When SrPb2Bi (P4/mmm) (biaxial ε∥ = -0.8%, (110) plane) is calculated with vdW-DF-C09 (remark: doubtful: the differences between the cells may be largely numerical noise or rounding), the min. optical phonon freq. at Γ (imag. as negative) is 47.65 1/cm.